Pd_5 on bare β-Mo₂N-type tetragonal W₂N(001), lowest form found, unreacted with the surface | r²SCAN+rVV10 (remark: this method missed its lab check; rests on an intact structure that is metastable against reacting with the surface; the slab's magnetism may be an artefact; the surface is metastable, as it has a lower form) | energy to split into adsorbed clusters of 3 and 2 atoms 2.01 eV